Simulation summary

LDA predicts that perovskite NaTaO3 ((111) film at -2% biaxial strain, space group P21/c) (remark: not checked against measurements) has a strain-induced energy change ΔE from the zero-stress state of 32.7 meV per formula unit and an average in-plane stress (tensile positive) of -5.0 GPa.

GGA-PBEsol predicts that perovskite-phase SrTiO3 with Ba occupying 4 of the Sr sites in 8 formula units (one quasi-random cell, (110) film at -2% biaxial strain, space group Ama2) (remark: not checked against measurements; for one orientation of the dopants) has a strain-induced energy change ΔE from the zero-stress state of 48.7 meV per formula unit and an average in-plane stress (tensile positive) of -7.1 GPa.

LDA predicts that perovskite-structured GdScO3 (epitaxial (111) film, -2% in-plane biaxial strain, P21/c symmetry) (remark: not checked against measurements) has a strain-induced energy change ΔE from the zero-stress state of 38.5 meV per formula unit and an average in-plane stress (tensile positive) of -4.4 GPa.